Computed values

Compound; Space group; System; Method; Result
CaRh2O4; Fd-3m; -; r2SCAN meta-GGA; "gap slope with pressure 8.7 meV/GPa; computed gap slope with log volume -1.53 eV; computed least direct gap slope with log volume -1.85 eV; hydrostatic bulk modulus 175 GPa"
BiSn3Te6; P21/m; 119Sn Mössbauer spectrum; r2SCAN+rVV10; mean isomer shift against CaSnO3 or SnO2 2.68 mm/s
Pd4Au5Ga; C2/m; -; r2SCAN meta-GGA; bulk modulus 160 GPa
C7H14Cl2N6OS2; P-1; -; r2SCAN+rVV10; "field gradient Vzz (O) -15.1 ×10²¹ V/m²; field gradient's asymmetry (O) 0.99; quadrupole coupling size (O) 9.35 MHz; highest NQR line (O) 2.48 MHz"
BaO6PdU; P-31c, #163; -; HSE06 hybrid DFT; "computed least direct gap 2.97 eV; computed band gap with spin-orbit coupling 2.76 eV; computed least direct gap with spin-orbit coupling 2.76 eV"
MgSiO3; Pbcn; -; r2SCAN meta-GGA; "electrons per atom (filled shells, Si 3p) 0.9; band centre from the valence band top (filled shells, Si 3p) -4.36 eV; electrons per atom (filled shells, O 2p) 5.3; band centre from the valence band top (filled shells, O 2p) -2.57 eV"
Fe6InSc12; Im-3, #204; -; r2SCAN meta-GGA; "states at the Fermi level per eV per atom of its element (Sc 3d) 0.79; states at the Fermi level per eV per atom of its element (Fe 3d) 0.62; states at the Fermi level per eV per atom of its element (In 5s) 0.009; states at the Fermi level per eV per atom of its element (In 5p) 0.33"
Ni2Se2TeV; P2_1/m, #11; -; r2SCAN+rVV10; "nearest neighbours (Ni–Se) 2.33 Å; nearest neighbours (V–Se) 2.40 Å; nearest neighbours (Ni–Te) 2.47 Å"
Br7Mn3S; P3, #143; -; r2SCAN+U+rVV10; "nearest neighbours (Mn–S) 2.39 Å; nearest neighbours (Mn–Br) 2.46 Å"
CoLa2RhSi4; Amm2, #38; -; r2SCAN meta-GGA; "nearest neighbours (Co–Si) 2.34 Å; nearest neighbours (Rh–Si) 2.34 Å; nearest neighbours (Si–Si) 2.41 Å; nearest neighbours (La–Si) 3.17 Å"
Au2GeTe; R-3m, #166; -; r2SCAN meta-GGA; "elastic constant (C11) 128 GPa; elastic constant (C12) 76.4 GPa; elastic constant (C13) 76.9 GPa; elastic constant (C33) 108 GPa; elastic constant (C44) 31.6 GPa; elastic constant (C14) 22.5 GPa"
CrMn3W2; R-3m, #166; -; r2SCAN meta-GGA; "site moments (Cr) -1.54 μB; site moments (Mn) 2.20 μB"
HfN4NbY2; P2/m, #10; -; r2SCAN meta-GGA; "elastic constant (C44) 175 GPa; elastic constant (C55) 175 GPa; elastic constant (C66) 151 GPa; elastic constant (C15) -26.3 GPa; elastic constant (C25) 28.4 GPa; elastic constant (C35) 0.1 GPa"
Al2Ru3Sc2; C2/m, #12; -; r2SCAN meta-GGA; "interband ε2 (3 eV) 14; interband ε2 (5 eV) 12"
C26H26S2; P-1, #2; -; r2SCAN+rVV10; "mean Bader charge (C) -0.02 e; mean Bader charge (H) 0.01 e; mean Bader charge (S) 0.16 e"
IMoSe4; P-1, #2; -; r2SCAN+rVV10; formation energy -0.38 eV/atom